formula, symmetry, system, method, remark, result
Co4SnSe8, "F-43m, No. 216", -, DFT-r2SCAN, -, maximum phonon frequency 293 cm⁻¹; DOS-weighted average phonon frequency ωav 184 cm⁻¹; Debye temperature from the mean phonon frequency 353 K; width of the largest phonon bandgap 12 cm⁻¹; ZPVE 34.3 meV/atom; cV(298 K) 0.305 J/g·K
Al2Se2S, "Imm2, No. 44", -, r2SCAN+rVV10 and r2SCAN, -, position of the strongest infrared absorption band 311 cm⁻¹; intensity of the strongest IR band 619 km/mol; total IR intensity 1996 km/mol; largest ωLO among the polar modes 545 cm⁻¹
Ca3AlN3, "Cmce, No. 64", at 600 K, DFT-r2SCAN, -, phonon thermal conductivity (κph) 2.5 W/m·K; κ_lat without phonon-isotope scattering 2.5 W/m·K; phonon thermal conductivity κph in grains of size 100 nm 2.2 W/m·K; phonon thermal diffusivity Dph 0.93 mm²/s; isochoric heat capacity Cv 2.73 MJ/(m³ K); heat-capacity-weighted anharmonic linewidth (% of frequency) 5.5
MgSc2O4, "Fd-3m, No. 227", -, DFT-r2SCAN, -, nearest-neighbour Mg–O distance 2.03 Å; nearest-neighbour Sc–O distance 2.11 Å
MgCrO4, "C2/m, No. 12", -, DFT-r2SCAN, -, vib. free energy (50 K) 79 meV/atom; vib. free energy (100 K) 78 meV/atom; vib. free energy (200 K) 69 meV/atom; vib. free energy (298 K) 53 meV/atom; vib. free energy (600 K) -28 meV/atom; vib. free energy (1000 K) -188 meV/atom
In2Cr2F7, "Cmmm, No. 65", -, r2SCAN+U+rVV10, -, nearest-neighbour Cr–F distance 2.06 Å; nearest-neighbour In–F distance 2.22 Å
NdOCl, P4/nmm, electrons, DFT-HSE06, -, Seebeck coefficient α for a doping density of 1e+18/cm³ at 600 K -496 uV/K; Seebeck coefficient α for a doping density of 1e+19/cm³ at 600 K -301 uV/K; Seebeck coefficient α for a doping density of 1e+20/cm³ at 600 K -126 uV/K
BeAl2SiN4, "I-42m, No. 121", -, DFT-r2SCAN, -, largest ωLO among the polar modes 1013 cm⁻¹
BaNbSbO6, P-31c, -, DFT-r2SCAN, -, maximum phonon frequency 724 cm⁻¹; DOS-weighted average phonon frequency ωav 353 cm⁻¹; Debye temperature from the mean phonon frequency 678 K; width of the largest phonon bandgap 76 cm⁻¹; ZPVE 65.7 meV/atom; cV(298 K) 0.381 J/g·K
MgTiWO6, P-31c, -, DFT-r2SCAN, has imaginary modes, ε_inf 4.98; n 2.23; refractive index anisotropy (Δn) 0.502; normal-incidence reflectance below the band gap 0.145; electronic part of the polarisability (αel) 13.5 Å³ per formula unit; largest ωLO among the polar modes 778 cm⁻¹
CeHf3O8, P-1, holes, r2SCAN+SOC, -, Seebeck coefficient α for a doping density of 1e+18/cm³ at 900 K 829 uV/K; Seebeck coefficient α for a doping density of 1e+19/cm³ at 900 K 631 uV/K; Seebeck coefficient α for a doping density of 1e+20/cm³ at 900 K 433 uV/K; Seebeck coefficient α for a doping density of 1e+21/cm³ at 900 K 236 uV/K
Rb2B12H12, "Fm-3, No. 202", electron carriers, r2SCAN+SOC, -, Seebeck coefficient α for a doping density of 1e+18/cm³ at 300 K -418 uV/K; Seebeck coefficient α for a doping density of 1e+19/cm³ at 300 K -226 uV/K; Seebeck coefficient α for a doping density of 1e+20/cm³ at 300 K -76 uV/K
calcium-ferrite-type CaCr2O4, -, at 300 K, r2SCAN+U, -, phonon thermal conductivity (κph) 20 W/m·K; κ_lat without phonon-isotope scattering 21 W/m·K; phonon thermal conductivity κph in grains of size 100 nm 12 W/m·K; phonon thermal diffusivity Dph 6.8 mm²/s; isochoric heat capacity Cv 2.99 MJ/(m³ K); heat-capacity-weighted anharmonic linewidth (% of frequency) 0.69
CdZn2S3, Cc, at 300 K, DFT-r2SCAN, -, phonon thermal conductivity (κph) 10 W/m·K; κ_lat without phonon-isotope scattering 11 W/m·K; phonon thermal conductivity κph in grains of size 100 nm 4.0 W/m·K; phonon thermal diffusivity Dph 5.9 mm²/s; isochoric heat capacity Cv 1.77 MJ/(m³ K); heat-capacity-weighted anharmonic linewidth (% of frequency) 1.4
Ag2Co3(P2O7)2, "P-1, No. 2", -, r2SCAN+U, without LO-TO splitting, highest optical phonon frequency at Γ 1193 cm⁻¹
CsPbBr3, P4/mbm, electrons, HSE06+SOC, -, Seebeck coefficient α for a doping density of 1e+18/cm³ at 600 K -387 uV/K; Seebeck coefficient α for a doping density of 1e+19/cm³ at 600 K -201 uV/K; Seebeck coefficient α for a doping density of 1e+20/cm³ at 600 K -74 uV/K
ordered InSb0.5P0.5, "I-42d, No. 122", electron carriers, r2SCAN+SOC, "The undoped crystal's own electrons and holes change the coefficient by 10 μV/K or more up to 10¹⁸ per cm³ at 900 K, and the second set's often at heavier doping and lower temperature too. Those values hang on the gap, and on giving electrons and holes the same relaxation time. r2SCAN usually makes a gap too narrow. HSE06 gives these bands a gap of 0.69 eV", peak thermoelectric power factor per relaxation time at 300 K 0.72 ×10¹⁰ W/(m K² s); peak thermoelectric power factor per relaxation time at 600 K 2.1 ×10¹⁰ W/(m K² s); peak thermoelectric power factor per relaxation time at 900 K 7.4 ×10¹⁰ W/(m K² s)
alpha-Al2O3, -, at 600 K, DFT-r2SCAN, -, median free path of the heat carriers 15 nm; median group speed of heat-conducting phonon modes 5.9 km s⁻¹; median relaxation time of heat-carrying phonons 2.3 ps
CsAlF4·2H2O, "C2/c, No. 15", electron carriers, HSE06+SOC, -, Seebeck coefficient α for a doping density of 1e+18/cm³ at 600 K -494 uV/K; Seebeck coefficient α for a doping density of 1e+19/cm³ at 600 K -299 uV/K; Seebeck coefficient α for a doping density of 1e+20/cm³ at 600 K -124 uV/K
NiAs-type MnSe, "P63/mmc, No. 194", at 300 K, DFT-r2SCAN, -, upper cut-off frequency enclosing 50% of the integrated spectral thermal conductivity κ(ω) 79 cm⁻¹; upper cut-off frequency enclosing 90% of the integrated spectral thermal conductivity κ(ω) 149 cm⁻¹
SrCa2O3, "P-3m1, No. 164", electron carriers, r2SCAN+SOC, -, Seebeck coefficient α for a doping density of 1e+18/cm³ at 300 K -527 uV/K; Seebeck coefficient α for a doping density of 1e+19/cm³ at 300 K -330 uV/K; Seebeck coefficient α for a doping density of 1e+20/cm³ at 300 K -148 uV/K; Seebeck coefficient α for a doping density of 1e+21/cm³ at 300 K -38 uV/K
ScPtGe, Pnma, -, PBEsol+SOC, -, root-mean-square Fermi velocity 0.47 ×10⁶ m/s; ħω_ln 13 meV; α²F(ω)/ω-weighted RMS phonon energy 16 meV; electron-phonon coupling constant λ times mean square phonon energy 110 meV²; energy below which phonons contribute 50% of the EPC constant λ 13 meV; energy of the highest-frequency phonon mode 34 meV
Ta2Te, "P4/nmm, No. 129", -, DFT-r2SCAN, -, "(1/ρ)(dρ/dT) at 300 K 0.35 % per K; specific electrical resistance at 77 K 46 μΩ·cm; ρ_wire (8 nm, 300 K, best of three axes) 200 μΩ·cm; electronic mean free path λ at T = 300 K weighted by contribution to the current 2.1 nm; Drude scattering time τ at 300 K 4.3 fs; electron thermal conductivity ke at 300 K (WF law) 3.2 W/m·K"
Sr7Ru4O19, C2/m, at 300 K, DFT-r2SCAN, -, grain-interior phonon thermal conductivity parallel to a at 100 nm grain size 1.1 W/m·K; κL along b in a single 100 nm grain 1.7 W/m·K; lattice thermal conductivity along the c axis within a single 100 nm grain 1.2 W/m·K
ErNi4As2, "P42/mnm, No. 136", -, DFT-r2SCAN, -, "(1/ρ)(dρ/dT) at 300 K 0.36 % per K; specific electrical resistance at 77 K 5.8 μΩ·cm; ρ_wire (8 nm, 300 K, best of three axes) 33 μΩ·cm; electronic mean free path λ at T = 300 K weighted by contribution to the current 5.0 nm; Drude scattering time τ at 300 K 15 fs; electron thermal conductivity ke at 300 K (WF law) 19 W/m·K"
SrSiTeO6, P312, -, DFT-r2SCAN, -, "k²_max (thickness-shear mode) 1.0 %; maximum e31,f of a clamped film 0.37 C/m²; largest piezoelectric energy harvesting (PEH) figure of merit 1.6 GPa"
monoclinic CrCl3, -, at 300 K, r2SCAN+U+rVV10, -, 3rd-order/2nd-order force ratio in percent for thermal displacements with classical statistics 16; percent of heat-carrying phonon scattering due to four-phonon processes 8; percentage contribution of tunneling to thermal conductivity 2
MgMoN2, "P63/mmc, No. 194", free holes, PBEsol on HSE06 bands, -, energy of the highest-frequency phonon mode 96 meV
HgAsP, "R3m, No. 160", -, r2SCAN and r2SCAN+rVV10, -, ε_inf 13.0; ε_ion 0.48; n 3.61; refractive index anisotropy (Δn) 0.563; normal-incidence reflectance below the band gap 0.321; electronic part of the polarisability (αel) 14.2 Å³ per formula unit
NaAlP2O7, "P21/c, No. 14", electron carriers, HSE06+SOC, -, Seebeck coefficient α for a doping density of 1e+18/cm³ at 300 K -404 uV/K; Seebeck coefficient α for a doping density of 1e+19/cm³ at 300 K -213 uV/K; Seebeck coefficient α for a doping density of 1e+20/cm³ at 300 K -68 uV/K
TlTmTe2, "R-3m, No. 166", -, r2SCAN+rVV10, -, "single-axis rms displacement u_rms (Tl, 0 K) 0.046 Å; single-axis rms displacement u_rms (Tm, 0 K) 0.037 Å; single-axis rms displacement u_rms (Te, 0 K) 0.040 Å"
Cs2NiF6, "Fm-3m, No. 225", free holes, r2SCAN+U+SOC, "The holes are so heavy that they may hop rather than move in bands, which the calculation assumes", peak thermoelectric power factor per relaxation time at 300 K 11 ×10¹⁰ W/(m K² s); peak thermoelectric power factor per relaxation time at 600 K 12 ×10¹⁰ W/(m K² s); peak thermoelectric power factor per relaxation time at 900 K 12 ×10¹⁰ W/(m K² s)